According to DFT (LDA), LiFe2Pd3Al6 (P-3m1) has a computed band gap of 0.0 eV.
According to DFT-r2SCAN, Sr3IrO5 (P4/mbm) (remark: the magnetic order is undecided) has a maximum local magnetic moment of 0.33 μB, a magnetisation μ_0M of 0.00 T and a FM stabilisation energy against the most favourable competing order of -2 meV per magnetic atom.